{"formula": "ordered Hf0.5Zr0.5O2", "sg": "Pc, no. 7", "case": "Sc–vacancy complex (Sc(Hf)–v(O)), polar orthorhombic phase, Hf and Zr in alternate (001) planes, charge 0, spin 1/2, on the O site with 2 Hf and 1 Zr at a mean 2.11 Å, about C1 symmetry, nucleus: Zr with 6 O at 2.02 to 2.22 Å, with the most spin", "xc": "PBEsol on HSE06 geometries", "e²qQ/h (⁹¹Zr) [MHz]": -59.6, "site spin magnetisation (Voronoi-cell integration) [electrons]": 0.231}
{"formula": "monoclinic ZrO2", "sg": "P21/c", "case": "Ca on Zr's site next to Ta on Zr's site, charge -2, spin 1/2, about C1 symmetry, nucleus: Zr with 7 O at 2.06 to 2.27 Å, 3.43 Å from the atom with the most spin", "xc": "hybrid DFT (HSE06)", "remark": "not checked against measurements", "e²qQ/h (⁹¹Zr) [MHz]": -23.6, "nuclear quadrupole coupling asymmetry η": 0.11}